First-principles data

We ran ωB97M-V//ωB97X-D3(BJ) on the gas-phase dissociation NbBr3⁺ → NbBr2 + Br⁺ (remark: not checked against measurements) and found that its dissociation energy at 0 K is 7.39 eV.

When the reaction [C2H5O]* + HfCl4 → Cl* + [C2H5O]HfCl3 at a full inhibitor layer of ethanol (bound by EtOH + OH* → C2H5O* + H2O; 5.9 per nm²), less one molecule per cell, on amorphous HfO₂ with 6.7 OH per 100 Å² of surface (1.19 nm² cell, gas at 10 Pa) is calculated with transition-state theory on optB88-vdW//r2SCAN+rVV10 (remark: not checked against measurements; from a constrained structure, not a true saddle; in the adsorbed product the ligand only bridges to the surface; one patch of a glass that a learned potential made; the top may be a constrained point on the way into the layer; with estimated vibrations), the log10 kr (reverse reaction, kr in s⁻¹) at 250 °C is 3.6.

We ran RPBE//r2SCAN+rVV10 on the reaction NiBr* + Cl* → Ni vacancy + NiClBr(g) at a top Ni atom (originally bonded to 5 Cl) on NiCl2(10-14) (1.44 nm² cell) (remark: not checked against measurements) and found that its energy cost of releasing the etch product from the surface into the gas phase is 1.31 eV.

When the gas-phase reaction La(C5Me5)3 → La(C5Me5)2 + C5Me5 is calculated with a collision-limit estimate on ωB97M(2)//PBE0-D3(BJ) (remark: not checked against measurements; the functionals disagree widely), the log10 of the upper limit to the high-pressure-limit rate constant (s⁻¹) at 200 °C is -9.4, the log10 of the upper limit to the high-pressure-limit rate constant (s⁻¹) at 300 °C is -3.7 and the log10 of the upper limit to the high-pressure-limit rate constant (s⁻¹) at 400 °C is 0.4.

We ran r2SCAN + T-matrix on bismuth on the carbon site in beta-carborundum (charge +1) (remark: not checked against measurements; the defect's scattering is probably a little low; a weak resonance can come from the cell's size) and found that its phonon frequency at the scattering resonance is 3.1 THz.

We ran ωB97M-V//ωB97X-D3(BJ) on the gas-phase protolysis Rh(acac)3 + HCl → Rh(acac)2Cl + Hacac (Hacac: acetylacetone (enol), acac: acetylacetonate) (remark: this method missed its lab check on transition metals' reaction enthalpies) and found that its ΔH_rxn at 298 K is 79.8 kJ/mol, its ΔG_rxn (100 °C, 1 bar) is 57.1 kJ/mol, its ΔG_rxn (200 °C, 1 bar) is 50.4 kJ/mol, its ΔG_rxn (300 °C, 1 bar) is 43.7 kJ/mol and its ΔG_rxn (400 °C, 1 bar) is 37.0 kJ/mol.

When a Ga atom (neighbours O at 1.82, 1.88 and 1.89 Å; H at 1.63 Å; nearest metal Zn at 3.16 Å; 1.63 Å from the defect) at an O vacancy holding one H (charge +1; as H on metal; the missing O was bonded to 2 Ga and 1 Zn; nearest metals Ga at 1.7 Å, Zn at 1.8 Å, Ga at 2.8 Å, Zn at 3.4 Å and Ga at 3.7 Å) in low-density amorphous structure of InGaZnO₄ at 5.24 grams per cubic centimetre is calculated with r2SCAN ΔSCF (remark: not checked against measurements; a learned potential made the glass; the structure isn't a minimum in HSE06; includes a lasting rearrangement of the glass; without the cell's charged background, about 0.2 eV higher per unit of positive charge), the ΔBE(Ga 2p) relative to the Ga mean in the defect-free film is 0.19 eV.

When iridium at an interstitial site in low quartz (silicon(IV) oxide) (net spin 0 μB at charge -1 and 1 μB at charge -2, in a metastable form at charge -2) is calculated with DFT (r2SCAN) (remark: one charge would lose its carrier to a band; such energies were too low in their lab check), the vertical photoionisation energy for electron release from charge state -2 is 1.35 eV and the vertical photoluminescence energy for hole capture at charge -2 is 5.25 eV.

When Cl substituting for Ti at the coincidence interface of C54 TiSi2(001) with two sheets of graphene (one solute atom per 0.59 nm², matched at 1:4 surface cells, rotated by 0.1°, graphene strained by -2.8% and -3.4%, with a the shortest axis and c the longest) is calculated with r2SCAN+rVV10 (remark: the same calculation in r2SCAN missed its lab check; an idealized interface, with no sites tried inside the graphene; a lower, rearranged form isn't counted), the Rice-Wang embrittlement energy per solute atom, signed negative for embrittlers and positive for cohesion enhancers, solute ending up on the TiSi₂ fracture surface is -1.48 eV and the W_sep(segregated) − W_sep(clean) per unit area, solute on the TiSi₂ fracture surface is -0.40 J/m².

When decomposition of adsorbed SiH₂(CH₃)₂ to adsorbed SiH₂CH₃ and adsorbed CH₃ on the Co(0001) surface is calculated with rev-vdW-DF2 (remark: not checked against measurements), the energy change of the surface reaction, each species adsorbed on its own is -1.55 eV.

We ran optB88-vdW//rev-vdW-DF2 on AlBrI2 adsorbed on Al-terminated Al3Ti(110) (remark: the same calculation in rev-vdW-DF2 missed its lab check on binding energies) and found that its Gibbs free energy change on adsorption (harmonic) at 200 °C and 10 Pa is -0.95 eV, its Gibbs free energy change on adsorption (harmonic) at 300 °C and 10 Pa is -0.67 eV and its Gibbs free energy change on adsorption (harmonic) at 400 °C and 10 Pa is -0.41 eV.

When w-AlN with 16.7% La on the cation sublattice, ordered as complete columns parallel to c (stress-free, Al40La8N48 cell, uniform polarization reversal through the layered hexagonal structure) is calculated with r2SCAN+rVV10, the VTS per cation is 22.59 Å3, the c/a ratio at the saddle point is 1.209 and the computed bandgap energy (at the transition state) is 2.18 eV.

We ran r2SCAN+rVV10 on the reaction Si-O + HCl → Si-Cl + H-O of one molecule with one Si-O bond in porous organosilicate glass (SiCOH) with two methyl groups to three Si (modelled as Si27C18O45H54) (at one 1.63 Å bond picked for a low product, with the attacked Si bonded to 3 O and 1 C, and the leaving O to 2 Si at an angle of 151° to the bond) (remark: this method missed its lab check on reaction energies; the glass is a bond-switching model) and found that its overall reaction energy from the free gas molecule and guest-free glass to the product (negative if downhill) is -0.22 eV.

When C54 TiSi₂ with P substituted on Si sites at the (011) twin boundary (one solute atom per 1.13 nm², with a the shortest axis and c the longest) is calculated with DFT-PBEsol (remark: not checked against measurements), the solute segregation energy to the energetically preferred site from a substitutional site in bulk TiSi₂ (negative if bound) is 0.04 eV.

When the bare ZrN(100) surface is calculated with RPBE ΔSCF on r2SCAN+rVV10 geometries (remark: its lab check passed, but had no case like this; its calibration, in a metal, may not carry over), the EB(Zr 3d5/2) in the bulk (interior line, EF = 0, calibrated to one experimental peak) is 179.66 eV.

When interstitial H near the interface of SiO2 on Si0.75Ge0.25(001) strained to Si (1.9 Å into the amorphous SiO2 from interface 2, bonded to 1 O at charge +1, bonded to 1 Si at charge -1) is calculated with hybrid DFT (HSE06) (remark: one site in one model; the H stays a proton, with its electrons on the stack's own atoms), the net spin magnetic moment in charge state 0 is 1 μ_B, the shortest interatomic distance from the H atom to a bonded neighbour, O, charge state 0 is 0.961 angstrom, the IAO charge on the hydrogen atom (q = 0) is 0.41 e and the maximum Hirshfeld spin moment on a single atom (Si), charge state 0 is 0.47 μ_B.